Re2SSe3 (space group No. 187), keeping the W2SSe3 lattice | GGA-PBE | net spin moment 0.00 Bohr magnetons per atom